{"compound": "the reaction NH3* + O* → NH2* + OH* on Sc/Si-terminated ScSi(010) (axes c < a < b)", "method": "rev-vdW-DF2", "remark": "this method missed its lab check; a lower minimum lies just before the saddle", "activation barrier from reactants adsorbed at infinite separation [eV]": 0.38}
{"compound": "reaction Rh(acac)(CO)2* + H* → Rh(CO)2* + Hacac* on Rh(100)", "system": "Hacac: acetylacetone (enol), acac: acetylacetonate", "method": "r2SCAN+rVV10//rev-vdW-DF2", "remark": "the same calculation in rev-vdW-DF2 missed its lab check; DFT didn't follow the whole path", "activation barrier from reactants adsorbed at infinite separation [eV]": 1.67}
{"compound": "reaction Mo((CH3)3CN)2Cl2* + B* → Mo((CH3)3CN)2Cl* + BCl* on Mo(110) precovered with 24.0 B per nm²", "system": "slab area 1.75 × 10⁻¹⁴ cm² per cell", "method": "optB88-vdW//rev-vdW-DF2", "remark": "the same calculation in rev-vdW-DF2 missed its lab check on clean surfaces' barriers; an adsorbed state may be short-lived; the barrier may be far too high, as the path may not begin at the reactant's lowest pose; the search may have missed a lower arrangement of the layer", "activation barrier from reactants adsorbed at infinite separation [eV]": 2.95}
{"compound": "the reaction ScCp2Cl* + H* → ScCpCl* + CpH* on Al/Sc-terminated Al3Sc(111) precovered with 10.3 H per nm²", "system": "2.03 nm² cell", "method": "r2SCAN+rVV10//rev-vdW-DF2", "remark": "the same calculation in rev-vdW-DF2 missed its lab check on clean surfaces' barriers; only an estimate, as no saddle converged", "activation barrier from reactants adsorbed at infinite separation [eV]": 1.56}
{"compound": "the reaction cyclo[CH2CH2CHCHCH2CHCHCH]* + O* → cyclo[CCH2CH2CHCHCHCH2CH]* + OH* on Ir(100)", "method": "RPBE//rev-vdW-DF2", "activation barrier from reactants adsorbed at infinite separation [eV]": 0.76}
{"compound": "the reaction Mo(Cp)* + H* → Mo* + CpH* on Si-terminated Mo5Si3(110)", "method": "RPBE//rev-vdW-DF2", "activation barrier from reactants adsorbed at infinite separation [eV]": 3.73}
{"compound": "reaction Mo(N(CH3)2)3(NH2)* + H* → Mo(N(CH3)2)2(NH2)* + HN(CH3)2* on Mo/N-terminated β-Mo2N(001)", "method": "r2SCAN+rVV10//rev-vdW-DF2", "remark": "the same calculation in rev-vdW-DF2 missed its lab check; may include the slab's own magnetism; the saddle is only one stage's, and another may be higher; DFT didn't follow the whole path", "activation barrier from reactants adsorbed at infinite separation [eV]": 1.64}
{"compound": "reaction Ru(Me-amd)2(CO)2* + O* → Ru(CH3NC(CH3)NCH2)(Me-amd)(CO)2* + OH* on Ru(0001) precovered with 7.5 O per nm²", "system": "1.59 nm² cell, Me-amd: N,N'-dimethylacetamidinate", "method": "RPBE//rev-vdW-DF2", "activation barrier from reactants adsorbed at infinite separation [eV]": 1.81}
{"compound": "the reaction HfI4* + H* → HfI3* + HI* on Hf/N-terminated HfN(100)", "method": "r2SCAN+rVV10//rev-vdW-DF2", "remark": "the same calculation in rev-vdW-DF2 missed its lab check; freeing the products takes more than this barrier; a reactant or product has no intact minimum", "activation barrier from reactants adsorbed at infinite separation [eV]": 2.96}
{"compound": "the reaction CHCCHCHCHO* + O* → CHCCHCHCO* + OH* on Pt(111)", "method": "optB88-vdW//rev-vdW-DF2", "remark": "the same calculation in rev-vdW-DF2 missed its lab check", "activation barrier from reactants adsorbed at infinite separation [eV]": 1.37}
{"compound": "H2(ads) + Cl(ads) → HCl(ads) + H(ads) on Si-terminated HfSi(210) (axes b < c < a)", "method": "r2SCAN+rVV10//rev-vdW-DF2", "remark": "the same calculation in rev-vdW-DF2 missed its lab check; freeing the products takes more than this barrier; a reactant or product has no intact minimum", "activation barrier from reactants adsorbed at infinite separation [eV]": 1.54}
{"compound": "the reaction MoF5* + SiH3* → MoF4* + SiH3F* on Mo/Si-terminated tetragonal MoSi2(110)", "method": "RPBE//rev-vdW-DF2", "remark": "a lower path, on which other bonds change too, may exist", "activation barrier from reactants adsorbed at infinite separation [eV]": 0.96}
{"compound": "elementary step SiF* + H* → HF* + Si* on CoSi2(110) with mixed Co/Si termination", "method": "rev-vdW-DF2", "remark": "this method missed its lab check", "activation barrier from reactants adsorbed at infinite separation [eV]": 2.30}
{"compound": "reaction Al(C2H5)3I* + Cu* → Al(C2H5)2I* + Cu(C2H5)* on Al/Cu-terminated η2-CuAl(001) (axes b < c < a)", "method": "r2SCAN+rVV10//rev-vdW-DF2", "remark": "the same calculation in rev-vdW-DF2 missed its lab check; the path's real top is probably higher; only an estimate, as no saddle converged", "activation barrier from reactants adsorbed at infinite separation [eV]": 0.67}
{"compound": "reaction NiCl2* + SiCl3* → NiCl* + SiCl4* on Ni/Si-terminated NiSi(010) (axes b < a < c)", "method": "optB88-vdW//rev-vdW-DF2", "remark": "the same calculation in rev-vdW-DF2 missed its lab check; the top lies below the separated reactants or products", "activation barrier from reactants adsorbed at infinite separation [eV]": 0.46}
{"compound": "the reaction Al(CH3CH(CH2)CH3)2* + ZrCl4* → Al(CH3CH(CH2)CH3)2Cl* + ZrCl3* on Al-terminated D023-ZrAl3(110)", "method": "RPBE//rev-vdW-DF2", "remark": "further bonds break past the saddle", "activation barrier from reactants adsorbed at infinite separation [eV]": 1.10}